First-principles data

We ran PET-OMat-S (machine-learned potential) on wolframite InTaO4 in P2/c (+0.5% biaxial strain in the (001) plane) and found that its energy relative to the unstrained cell is 0.509 meV/atom and its mean in-plane stress, positive in tension is 1.298 GPa.
We ran PET-MAD-S 1.6 (machine-learned potential) on FrCs<sub>3</sub>I<sub>4</sub> in No. 65 and found that its lowest optical phonon at the zone centre (negative if imaginary) is 17.93 cm⁻¹.
We ran r2SCAN on In<sub>2</sub>Ga<sub>4</sub>SbP<sub>5</sub> in No. 8 and found that its energy of mixing from InGa2P3 and InGa2Sb3 in the Cmc21 structure is 47.55 meV/atom.
When Mg<sub>2</sub>Cd<sub>3</sub>ZnSe<sub>6</sub> in No. 115 is calculated with PBEsol, the elastic constant C13 is 45.50 GPa, the elastic constant C33 is 65.02 GPa, the elastic constant C44 is 23.29 GPa, the Poisson's ratio (Hill average) is 0.356, the longitudinal speed of sound in a polycrystal is 3.917 km/s and the transverse speed of sound in a polycrystal is 1.854 km/s.